DFT results

BrCs₂F₃Pd [Amm2] was studied in HSE, where its calculated smallest direct band-gap energy E_g,dir equals 3.33 eV.